First-principles data

Calculations on the titanium nitride (001)/zirconia(111) (baddeleyite structure) interface with r2SCAN+rVV10 (remark: this method failed a lab check: a work of adhesion's change between two substrates) yield a reversible work per unit area to separate the interface into two free surfaces of 0.850 J/m2, a W_adh (upper limit 2 × metal surface energy) of 0.852 J/m2 and a θc of 121 degrees.
With r2SCAN+rVV10, we obtain for a film of tin diselenide (0001) (P-3m1) on arsenic telluride (100) (C2/m) a work per unit area to separate the interface into two free surfaces of 0.216 J/m2, a closest atomic contact across the interface of 3.42 Å and an interface dipole barrier of 0.626 eV.